{"formula": "orthorhombic Be2B2O5", "sg": "Fdd2", "xc": "DFT (r2SCAN)", "calculated smallest direct gap [eV]": 6.25}